Computed values

PBEsol on rescaled r²SCAN geometries gives a freestanding [100]-oriented nanowire, 0.63 nm in diameter, of Pt2Si (No. 139) (8 atoms/cell, cell formula Pt5Si3, 300 K, I ∥ wire axis) (remark: not checked against measurements; partly reconstructed from the ideal cut) a ballistic electrical conductance for a chemical potential shift of -0.2 eV of 3.56 G₀, a ballistic electrical conductance for a chemical potential shift of -0.1 eV of 3.15 G₀, a ballistic electrical conductance for a chemical potential shift of +0.1 eV of 1.93 G₀ and a ballistic electrical conductance for a chemical potential shift of +0.2 eV of 2.00 G₀.

PBEsol on rescaled r²SCAN geometries predicts that a freestanding [110]-oriented nanowire, 2.15 nm in diameter, of Ir (No. 225) (longitudinal transport at 300 K, 69 atoms per period) (remark: not checked against measurements) has a Sharvin conductance of 69.6 G₀, a ballistic conductance per unit cross-sectional area of 1.50 ×10¹⁵ S/m², a (G_bal/A)/(G_bal/A)_bulk of 0.736 and a σ/σ_bulk in the constant relaxation time approximation with τ = τ_bulk of 0.465.

r2SCAN gives a freestanding [100]-oriented nanowire, 0.8 nm in diameter, of W2N (No. 141) (18 atoms/cell, cell formula W12N6, 300 K, I ∥ wire axis) (remark: not checked against measurements; partly reconstructed from the ideal cut) a ballistic electrical conductance for a chemical potential shift of -0.2 eV of 4.52 G₀, a ballistic electrical conductance for a chemical potential shift of -0.1 eV of 5.74 G₀, a ballistic electrical conductance for a chemical potential shift of +0.1 eV of 4.83 G₀ and a ballistic electrical conductance for a chemical potential shift of +0.2 eV of 4.17 G₀.

PBEsol on rescaled r²SCAN geometries predicts that a freestanding [10-10]-oriented nanowire, 0.74 nm in diameter, of Ni2Al3 (No. 164) (22 atoms/cell, cell formula Al14Ni8, 300 K, I ∥ wire axis) (remark: not checked against measurements; partly reconstructed from the ideal cut; a lower structure may have been missed) has a ballistic electrical conductance for a chemical potential shift of -0.2 eV of 2.73 G₀, a ballistic electrical conductance for a chemical potential shift of -0.1 eV of 2.70 G₀, a ballistic electrical conductance for a chemical potential shift of +0.1 eV of 2.41 G₀ and a ballistic electrical conductance for a chemical potential shift of +0.2 eV of 2.97 G₀.

RPBE on rescaled PBEsol geometries gives a freestanding [110]-oriented nanowire, 1.74 nm in diameter, of CoAl (No. 221) (84 atoms/cell, cell formula Al42Co42, 300 K, I ∥ wire axis) (remark: not checked against measurements) a ballistic electrical conductance for a chemical potential shift of -0.2 eV of 10.8 G₀, a ballistic electrical conductance for a chemical potential shift of -0.1 eV of 11.2 G₀, a ballistic electrical conductance for a chemical potential shift of +0.1 eV of 9.24 G₀ and a ballistic electrical conductance for a chemical potential shift of +0.2 eV of 10.9 G₀.

r²SCAN on rescaled PBEsol geometries gives a freestanding [0001]-oriented nanowire, 1.34 nm in diameter, of Co (No. 194) (longitudinal transport at 300 K, 54 atoms per period) (remark: not checked against measurements; a lower magnetic state may have been missed; the k-mesh may miscount a channel) a Sharvin conductance of 16.6 G₀, a ballistic conductance per unit cross-sectional area of 0.896 ×10¹⁵ S/m², a (G_bal/A)/(G_bal/A)_bulk of 0.656, a σ/σ_bulk in the constant relaxation time approximation with τ = τ_bulk of 0.801 and a majority-spin fraction of the ballistic conductance of 61 %.

PBEsol + non-self-consistent spin-orbit coupling on rescaled r²SCAN geometries gives a free-standing 0.76 nm diameter [100] nanowire of HfN (Fm-3m) (18 atoms per repeat, as Hf9N9, 300 K, current along the wire) (remark: not checked against measurements) a ballistic electrical conductance for a chemical potential shift of -0.2 eV of 5.09 G₀, a ballistic electrical conductance for a chemical potential shift of -0.1 eV of 5.87 G₀, a ballistic electrical conductance for a chemical potential shift of +0.1 eV of 7.44 G₀ and a ballistic electrical conductance for a chemical potential shift of +0.2 eV of 8.98 G₀.

PBEsol on rescaled r²SCAN geometries predicts that a freestanding [100]-oriented nanowire, 0.47 nm in diameter, of Al3Zr (No. 139) (D0₂₃-type, 4 atoms per period along the axis, Al3Zr, T = 300 K, I ∥ wire axis) (remark: not checked against measurements; functionals differ widely on its moments) has a Sharvin conductance of 2.97 G₀, a ballistic conductance per unit cross-sectional area of 1.34 ×10¹⁵ S/m², a (G_bal/A)/(G_bal/A)_bulk of 3.04 and a σ/σ_bulk in the constant relaxation time approximation with τ = τ_bulk of 2.08.

r2SCAN predicts that a freestanding [110]-oriented nanowire, 0.64 nm in diameter, of Mo3Al (No. 223) (15 atoms/cell, cell formula Al4Mo11, 300 K, I ∥ wire axis) (remark: not checked against measurements; another spin state competes) has a ballistic electrical conductance for a chemical potential shift of -0.2 eV of 1.50 G₀, a ballistic electrical conductance for a chemical potential shift of -0.1 eV of 1.12 G₀, a ballistic electrical conductance for a chemical potential shift of +0.1 eV of 2.28 G₀ and a ballistic electrical conductance for a chemical potential shift of +0.2 eV of 2.13 G₀.

r2SCAN gives a freestanding [100]-oriented nanowire, 0.45 nm in diameter, of PdSi (No. 62) (6 atoms/cell, cell formula Pd3Si3, 300 K, I ∥ wire axis) (remark: not checked against measurements; partly reconstructed from the ideal cut) a ballistic electrical conductance for a chemical potential shift of -0.2 eV of 0.320 G₀, a ballistic electrical conductance for a chemical potential shift of -0.1 eV of 0.0096 G₀, a ballistic electrical conductance for a chemical potential shift of +0.1 eV of 0.0271 G₀ and a ballistic electrical conductance for a chemical potential shift of +0.2 eV of 0.757 G₀.

r2SCAN gives a free-standing 1.54 nm diameter [110] nanowire of Ta (Im-3m) (48 atoms per repeat, 300 K, current along the wire) (remark: not checked against measurements; magnetic here, unlike the bulk, perhaps spuriously; functionals differ widely on its moments) a Sharvin conductance of 9.01 G₀, a ballistic conductance per unit cross-sectional area of 0.376 ×10¹⁵ S/m², a (G_bal/A)/(G_bal/A)_bulk of 0.221, a σ/σ_bulk in the constant relaxation time approximation with τ = τ_bulk of 0.0678 and a proportion of the ballistic conductance G_bal in the spin channel with the higher transmission of 50 %.

PBEsol on rescaled r²SCAN geometries gives a freestanding [001]-oriented nanowire, 0.98 nm in diameter, of Ta2Si (No. 140) (24 atoms/cell, cell formula Ta16Si8, 300 K, I ∥ wire axis) (remark: not checked against measurements; partly reconstructed from the ideal cut; functionals differ widely on its moments; another spin state competes) a ballistic electrical conductance for a chemical potential shift of -0.2 eV of 2.65 G₀, a ballistic electrical conductance for a chemical potential shift of -0.1 eV of 1.77 G₀, a ballistic electrical conductance for a chemical potential shift of +0.1 eV of 2.70 G₀ and a ballistic electrical conductance for a chemical potential shift of +0.2 eV of 2.54 G₀.

PBEsol on rescaled r²SCAN geometries predicts that a free-standing 1.17 nm diameter [100] nanowire of AuAl2 (Fm-3m) (36 atoms per repeat, as Al24Au12, 300 K, current along the wire) (remark: not checked against measurements; partly reconstructed from the ideal cut) has a Sharvin conductance of 7.72 G₀, a ballistic conductance per unit cross-sectional area of 0.554 ×10¹⁵ S/m², a (G_bal/A)/(G_bal/A)_bulk of 0.746 and a σ/σ_bulk in the constant relaxation time approximation with τ = τ_bulk of 0.262.

PBEsol on rescaled r²SCAN geometries predicts that a freestanding [2-1-10]-oriented nanowire, 1.18 nm in diameter, of TaSi2 (No. 180) (36 atoms/cell, cell formula Ta12Si24, 300 K, I ∥ wire axis) (remark: not checked against measurements; partly reconstructed from the ideal cut) has a Sharvin conductance of 2.83 G₀, a ballistic conductance per unit cross-sectional area of 0.203 ×10¹⁵ S/m², a (G_bal/A)/(G_bal/A)_bulk of 0.544, a σ/σ_bulk in the constant relaxation time approximation with τ = τ_bulk of 0.229 and a majority-spin fraction of the ballistic conductance of 56 %.

RPBE on rescaled r²SCAN geometries gives a freestanding [100]-oriented nanowire, 0.94 nm in diameter, of RhSi (No. 62) (28 atoms/cell, cell formula Rh14Si14, 300 K, I ∥ wire axis) (remark: not checked against measurements; partly reconstructed from the ideal cut) a Sharvin conductance of 2.24 G₀, a ballistic conductance per unit cross-sectional area of 0.246 ×10¹⁵ S/m², a (G_bal/A)/(G_bal/A)_bulk of 2.12 and a σ/σ_bulk in the constant relaxation time approximation with τ = τ_bulk of 2.61.

PBEsol on rescaled r²SCAN geometries gives a free-standing 0.47 nm diameter [100] nanowire of Ru2Al3 (I4/mmm) (4 atoms per repeat, as Al2Ru2, 300 K, current along the wire) (remark: not checked against measurements; functionals differ widely on its moments) a ballistic electrical conductance for a chemical potential shift of -0.2 eV of 3.17 G₀, a ballistic electrical conductance for a chemical potential shift of -0.1 eV of 3.41 G₀, a ballistic electrical conductance for a chemical potential shift of +0.1 eV of 3.42 G₀ and a ballistic electrical conductance for a chemical potential shift of +0.2 eV of 2.99 G₀.